| compound | symmetry | case | method | result |
|---|---|---|---|---|
| Ti2VAlC2 | P3m1 | - | r²SCAN+rVV10 | mean density of states in a window of roughly ±0.4 eV centred on EF 0.358 states/eV per atom |
| cubic Al2 C1 La6 O1 | Fm3̄m | - | DFT (r2SCAN) | mean density of states in a window of roughly ±0.4 eV centred on EF 0.517 states/eV per atom; G_VRH 42.45 GPa; Hill-averaged Young's modulus 104.6 GPa; max. Γ phonon freq. (computed cell) 389.5 1/cm; Poisson's ratio νH in the Hill approximation 0.232; polycrystalline longitudinal sound velocity 4.642 km/s |
| monoclinic lutetium scandium tin oxide Lu₂ScSn₃O₆ | C2/m | - | hybrid DFT (HSE06) | mean density of states in a window of roughly ±0.4 eV centred on EF 0.111 states/eV per atom |
| monoclinic La3 Lu2 S3 Se3 Y1 | Cm | - | hybrid DFT (HSE06) | mean density of states in a window of roughly ±0.4 eV centred on EF 0.342 states/eV per atom; ΔH_mix relative to LaYSeS (R3m) and LaLuSeS (R3m) 0.943 meV atom⁻¹ |
| tetragonal intermetallic CoIrPt₈ | P4/m | - | DFT (r2SCAN) | mean density of states in a window of roughly ±0.4 eV centred on EF 1.127 states/eV per atom; spin polarization near the Fermi level -8.28 %; max. Γ phonon freq. (computed cell) 194.5 1/cm; highest spin magnetic moment among all atomic sites 2.314 Bohr magnetons; ΔH_mix relative to CoPt₄ (I4/m) and IrPt₄ (I4/m) -11.87 meV atom⁻¹ |
| rhombohedral intermetallic Ti₂CuAl₃ | R3̄m | - | r²SCAN+D3(BJ)-ATM | mean density of states in a window of roughly ±0.4 eV centred on EF 0.510 states/eV per atom; spin polarization near the Fermi level -32.73 %; highest spin magnetic moment among all atomic sites 0.796 Bohr magnetons |
| La6As2PSb3 | C2/m | - | GAM | mean density of states in a window of roughly ±0.4 eV centred on EF 0.309 states/eV per atom; ΔH_mix relative to La₂AsSb (R3̄m) and La₂PSb (R3̄m) 1.730 meV atom⁻¹ |
| tetragonal intermetallic Ti₃MoCuNi | I4/mmm | - | DFT (LDA) | mean density of states in a window of roughly ±0.4 eV centred on EF 1.115 states/eV per atom |
| monoclinic Al1 As1 B5 P5 | Pm | -1% uniaxial strain along [010] | r²SCAN+SOC | mean density of states in a window of roughly ±0.4 eV centred on EF 0.059 states/eV per atom; E(ε) − E(0) 1.266 meV atom⁻¹; uniaxial stress σ (positive in tension) -2.866 GPa |
| Zr4Hf3TiGe4 | I-42m | - | DFT-PBEsol | mean density of states in a window of roughly ±0.4 eV centred on EF 0.713 states/eV per atom; G_VRH 58.61 GPa; Hill-averaged Young's modulus 153.0 GPa; C11 232.5 GPa; C12 61.67 GPa; C13 78.61 GPa |
| triclinic As1 Ga2 In1 N1 Sb1 | P1 | - | TASK | mean density of states in a window of roughly ±0.4 eV centred on EF 0.043 states/eV per atom |
| tetragonal titanium niobium oxide TiNbO₄ | I4̄m2 | - | AM05 | mean density of states in a window of roughly ±0.4 eV centred on EF 0.672 states/eV per atom; spin polarization near the Fermi level 38.67 %; highest spin magnetic moment among all atomic sites 0.451 Bohr magnetons |